DFT results

amorphous Ga2O3 (a-Ga2O3), Ga atom (bonded to 5 O; to 4 O without the defect; 2.79 Å from the defect) at an O vacancy holding one H (charge +1; as H on metal; the missing O was bonded to 3 Ga; nearest metals Ga at 1.6 Å, Ga at 2.8 Å, Ga at 3.0 Å, Ga at 3.1 Å and Ga at 3.3 Å) / r2SCAN (remark: such values missed their lab check; a learned potential made the glass) / NQCC C_Q for Ga-71: 22.2 MHz / electric-field-gradient (EFG) asymmetry η: 0.59
CHCHCHCHCHCCHCH(ads) → CHCHCCHCH(ads) + CHCHCH(ads) on η2-phase CuAl(001), Al/Cu-terminated, Miller indices referred to axes b < c < a / rev-vdW-DF2 (remark: not checked against measurements) / ΔE_rxn (species adsorbed separately): -0.22 eV
hydroxylated monoclinic ZrO2(001), with 7.5 bridging OH per nm², reaction O-Zr(NMe2)3* + H2O → O-Zr(NMe2)2(OH)* + HNMe2 (co-reactant's ligand exchange; following O-H* + Zr(NMe2)4 → O-Zr(NMe2)3* + HNMe2; the grafted Zr is bonded to two O and one OH of the surface), 1.07 nm² supercell / r2SCAN+rVV10 (remark: so low a frequency is only rough) / lower bound on the magnitude of the TS imaginary frequency: 196 1/cm
α-cristobalite SiO2(101) slab with 4.9 single Si–OH groups per square nanometer of surface, reaction O-GaCl2* + H2O → O-GaCl(OH)* + HCl (co-reactant's ligand exchange; following O-H* + GaCl3 → O-GaCl2* + HCl; the grafted Ga is bonded to one O and one OH of the surface), 1.63 nm² supercell / transition-state theory on RPBE//r2SCAN+rVV10 (remark: r2SCAN+rVV10 missed its lab check on barriers; a higher saddle may lie on the way) / log10 of the reaction rate per free site (s⁻¹) from the gas phase at 1 Torr and 200 °C: -7.8 / log10 of the reaction rate per free site (s⁻¹) from the gas phase at 1 Torr and 300 °C: -6.1 / log10 of the reaction rate per free site (s⁻¹) from the gas phase at 1 Torr and 400 °C: -5.0 / base-10 logarithm of the forward reaction rate constant (s⁻¹) from the adsorbed complex at 100 °C: -5.4 / base-10 logarithm of the forward reaction rate constant (s⁻¹) from the adsorbed complex at 200 °C: -1.6 / base-10 logarithm of the forward reaction rate constant (s⁻¹) from the adsorbed complex at 300 °C: 0.9
bilayer of GaSe-type Ga2SSe (S-Ga-Ga-Se from the bottom) on SnS2 in AbC AbbA stacking, stacking listed bottom to top, anions in uppercase, layers strained to a common in-plane lattice constant / rev-vdW-DF2 (remark: not checked against measurements) / electrostatic potential difference (vacuum above minus vacuum below): 320.5 mV / rigid-layer shear mode frequency: 18.3 1/cm / interlayer breathing mode frequency in the rigid-layer approximation: 29.4 1/cm
clean Si(111)-2×2 with adatoms, reaction AsCl3(g) → AsCl2* + Cl* (dissociative adsorption; AsCl2 goes to the Si rest atom and Cl to the Si adatom) at an adatom and the nearest rest atom (bare Si and bare Si), 1.54 nm² cell / RPBE//r2SCAN+rVV10 (remark: not checked against measurements) / adsorption energy before reaction, E(adsorbed) − E(separated): 0.00 eV / E(product) − E(separated reactants): -1.90 eV
AlGa3P4 (space group P-43m, cubic), Sn on the Al site, ordered alloy, elemental reference states for all atomic chemical potentials / r2SCAN with HSE06 band edges (remark: not checked against measurements) / formation energy for E_F in the middle of the band gap: 1.70 eV / most stable charge state with the Fermi level at midgap: 1 e
PdSi (space group Pnma, orthorhombic), MnP-type, b < a < c, uniaxial tension along [010], all other stress components relaxed / RPBE (remark: the same calculation in r2SCAN missed its lab check; in r2SCAN an instability sets in before the peak) / theoretical tensile strength, taken at the first true-stress peak: 12.2 GPa
amorphous phase of In-Ga-Zn-O with 5:1:6 cation stoichiometry, Zn atom (bonded to 4 O; 3.72 Å from the defect) at an O vacancy (charge 0; the missing O was bonded to 2 In and 2 Zn; nearest metals In at 1.6 Å, In at 1.9 Å, Zn at 2.3 Å, Zn at 2.7 Å and Zn at 2.9 Å) / r2SCAN (remark: not checked against measurements; a learned potential made the glass; with the core hole its sign may differ) / Zn 1s binding energy shift without final-state effects, relative to the Zn average in the defect-free film: 0.01 eV / defect-induced initial-state shift in the Zn 1s binding energy of the same atom: -0.08 eV
MgO (space group Fm-3m), B on Mg's site next to Ti on Mg's site, charge +1, spin 1, about C1 symmetry, nucleus: O with 5 Mg at 2.08 to 2.12 Å and 1 Ti at 2.18 Å, 2.18 Å from the atom with the most spin / HSE06 / isotropic part of the ¹⁷O hyperfine tensor: 0.01 MHz / ¹⁷O dipolar hyperfine coupling T (A∥ = a_iso + 2T): -2.43 MHz / ¹⁷O nuclear quadrupole coupling e²Qq/h: 0.55 MHz / EFG asymmetry (V_xx − V_yy)/V_zz: 0.37 / Voronoi atomic spin population ρ: 0.040 electrons / p-orbital spin population in the atom's PAW sphere: 0.008 electrons
clean CoSi2(111) (Si-Co-Si trilayer at the surface) after uptake of 16.4 Cl/nm², reaction Cl(g) → Cl(surface), 1.10 nm² surface cell / RPBE//r2SCAN+rVV10 (remark: not checked against measurements; a rebuilt layer, which a real surface needn't reach; r2SCAN+rVV10's magnetism here may be an artefact) / mean energy of reaction for building up this coverage from zero: -2.45 eV
N2 on H-terminated 4H-SiC(0001), all top-layer Si dangling bonds capped by H, adsorbed as the whole molecule, 1.02 per square nanometre / r2SCAN+rVV10 (remark: not checked against measurements) / electronic adsorption energy ΔE_ads, exothermic negative: -0.07 eV
gas-phase dissociative ionization e⁻ + Co(EtCp)F → CoF + EtCp⁺ + 2 e⁻ / B2GP-PLYP-D3(BJ)//ωB97X-D3(BJ) (remark: not checked against measurements; a ground state's spin is unsure) / 0 K thermochemical limit for the reaction: 11.50 eV
ZnGaInO4 (space group P2/m, monoclinic), Sn on the Ga site adjacent to a Ga vacancy, ordered-cation model, N↑ − N↓ equivalent to 1 μB at q = +1 and 2 μB at q = 0, q = +1 not in its lowest-energy configuration but a metastable one / HSE06 (remark: may be a broken-symmetry spin state; one charge is never the lowest (negative U); the spin is unsure; such values missed their lab check) / effective phonon energy at charge +1, +1/0 configuration coordinate: 26 meV / Franck–Condon shift d_FC in charge state 0, from the geometry of charge state +1: 0.98 eV / Huang–Rhys factor on the q = 0 potential energy surface, starting from the q = +1 structure: 28 / effective phonon energy at charge 0, +1/0 configuration coordinate: 29 meV / emission linewidth at 0 K for electron capture by the +1 charge state: 0.42 eV
interstitial O in amorphous In-Ga-Zn oxide (In:Ga:Zn = 5:1:3), at a site where it rests at charge 0 as a peroxide ion, with O bonded to Zn at 1.97 Å, In at 2.35 Å, and O bonded to In at 2.11 Å, In at 2.16 Å / HSE06 (remark: a learned potential made the glass; not checked against measurements, and a related check on crystals missed; a single hole may be bound too weakly; one site in one model) / effective correlation energy U: -0.62 eV
amorphous phase of In-Ga-Zn-O with 1:3:2 cation stoichiometry, O atom (of those within 4 Å) whose 1s level changes most at an O vacancy holding two H (charge 0) / LAK ΔSCF on r2SCAN geometries (remark: not checked against measurements; a learned potential made the glass; some sites aren't minima in HSE06; some sites include a lasting rearrangement of the glass) / average O 1s binding energy shift of 8 sites with respect to the O average in the defect-free film: -0.28 eV / lowest O 1s core-level shift among 8 sites, relative to the mean O 1s binding energy of the defect-free film: -1.16 eV / E_b(O 1s, highest of 8 sites) − E_b(O 1s, defect-free film mean): 0.42 eV / O 1s binding energy shift scatter (1σ, 8 sites): 0.45 eV
monoclinic HfO2 (space group P21/c, monoclinic), Sc on the Hf site adjacent to Sn on the Hf site, charge 0, spin 1/2, about C1 symmetry, nucleus: O with 3 Hf at 2.04 to 2.19 Å, 2.69 Å from the atom with the most spin / r2SCAN on HSE06 geometries (remark: in a test radical the isotropic part was over 25% off the all-electron value) / isotropic part of the ¹⁷O hyperfine tensor: -14.6 MHz / ¹⁷O dipolar hyperfine coupling T (A∥ = a_iso + 2T): -12.8 MHz
orthorhombic Pbcn (No. 60) HfO2 with Sr on 3.12% of the cation sublattice, compensating vacancies on 1.56% of the O sublattice and uncompensated vacancies on another 3.12% of the O sublattice, unstressed, disorder represented by a single Hf31SrO61 quasirandom cell / PBEsol (remark: not checked against measurements; an electronic state is unsure) / ΔE vs. Pca2_1: 96.0 meV per formula unit
ZrHfO4 (space group Pc, monoclinic), Si on the Hf site adjacent to W on the Hf site, polar orthorhombic phase, Hf and Zr in alternate (001) planes, charge -1, spin 3/2, about C1 symmetry, nucleus: O with 2 Zr at 2.00 to 2.14 Å and 1 W at 2.06 Å, 2.06 Å from the atom with the most spin / r2SCAN on HSE06 geometries / Voronoi atomic spin population ρ: 0.103 electrons
originally bare β-Si3N4(10-10) where 2 N were replaced by 3 O at 6.0 per nm², recoil ejection of SiO3 from the surface, outward-normal kick to the whole SiO3 group incl. shared ligands, 1 Si-O and 3 O-Si bonds to the surface, Si 2.42 Å below the highest atom, 1.32 nm² cell, 0 K / r2SCAN+rVV10 on r2SCAN geometries (remark: not checked against measurements) / frozen-fragment dissociation energy for loss of neutral SiO3: 21.39 eV
SiH3CH3(ad) → SiH2CH3(ad) + H(ad) on Ni/Si-terminated NiSi(111) precovered with CO at 8.6 × 10¹⁴ cm⁻², surface cell area 1.16 nm² / optB88-vdW//rev-vdW-DF2 (remark: the same calculation in rev-vdW-DF2 missed its lab check on clean surfaces' barriers; the surface itself rearranges; the layer rearranges into a higher form than its reference, and a lower one may exist) / reverse activation energy relative to the separately adsorbed products: 1.31 eV
bare RuAl(110), ordered monolayer of the carboxylic acid C12H24O3 (R-COOH → RCOO* + ½ H2, R = 11-hydroxyundecyl), 5.32 molecules per nm², 2 per cell / BEEF-vdW on rev-vdW-DF2 geometries (remark: not checked against measurements; r2SCAN+rVV10's magnetism here may be an artefact) / grafting energy per molecule from the vapour onto the ungrafted surface (favourable when negative): -1.93 eV / work function of the bare surface: 4.91 eV
Pca2₁ Hf0.5Zr0.5O2 with Ga on 3.12% and P on 3.12% of the cation sites, zero stress, single Hf15Zr15GaPO64 SQS, homogeneous polarization switching via the tetragonal phase / r2SCAN (remark: the same calculation in r2SCAN+rVV10 missed its lab check; the tetragonal structure is distorted; real films switch at far lower fields) / homogeneous-switching coercive field from the path's steepest slope, forward: 30.2 MV/cm / intrinsic E_c from the steepest slope of the path (backward): 49.8 MV/cm
reaction H2O2* → 2 OH* on Rh(111) precovered with 1.9 (MeCp) per nm², surface cell area 1.57 nm² / harmonic transition-state theory on r2SCAN+rVV10//rev-vdW-DF2 (remark: the same calculation in rev-vdW-DF2 missed its lab check on clean surfaces' barriers; any barrier to entering the layer is left out; the slab's lower magnetic state isn't used) / common logarithm of the reaction probability per surface collision from the gas phase at 300 °C, layer blocking not included: 0.0